Computed values

PBEsol+D3 gives CsKTl2Se4 (space group I4) (remark: doubtful: it includes the strain energy of another functional's geometry) a relative energy vs. the I422 ordering with 100% heteroatomic pairs of -3.205 meV/atom.
r2SCAN predicts that tetragonal RbKH₂I₄ (space group #97) (I422 ordering, 33% unlike pairs) has a relative energy vs. the I422 ordering with 100% heteroatomic pairs of -1.090 meV/atom.